Calculated properties

Q: What does r²SCAN give for triclinic RuOs2P12 (ruthenium osmium phosphide) (space group P-1)?
A: The mean interatomic distance between ruthenium and its 6 nearest neighbouring atoms is 2.378 Å.

Task: estimate the r²SCAN result for monoclinic intermetallic La2IrRu2Ni (space group C2/m).
Answer: mean interatomic distance between ruthenium and its 6 nearest neighbouring atoms 2.667 Å and mean interatomic distance between iridium and its 6 nearest neighbouring atoms 2.744 Å